Calculated properties

compound, space group, method, magnetic moment [μB per atom]
Ir2FeGa, Fm-3m, DFT-PBE, 1.08